Computed values

[r2SCAN] ScGaAlInO6 in R3: theoretical energy band gap = 3.85 eV
[HSE06@PBE] MgZnO2(11-20) surface in R-3m, 5.9 Å thick film: theoretical energy band gap = 2.84 eV; vs experimental value: Mg0.5Zn0.5O (alloy): band gap 4.5 eV (film)
[HSE06@PBE] SnSi3C4 in P3m1: theoretical energy band gap = 1.96 eV
[HSEsol] scheelite-type potassium pertechnetate: theoretical energy band gap = 4.77 eV
[HSE06@PBE] wurtzite aluminum nitride(10-10) surface in P6_3mc, 13.5 Å thick film: theoretical energy band gap = 3.93 eV; vs experimental value: bulk AlN (2H, P63mc): band gap 6.2 eV (300 K)
[revPBE] Li in Cmcm: theoretical energy band gap = 0.00 eV; vs experimental value: Li (phase not stated): band gap 0 eV (a metal, no gap)
[PBE] silica in I-4: theoretical energy band gap = 5.63 eV; vs experimental value: SiO2 (quartz, P3121): band gap 9.0 eV (approximate)
[PBEsol] GaTe, sheet: theoretical energy band gap = 1.51 eV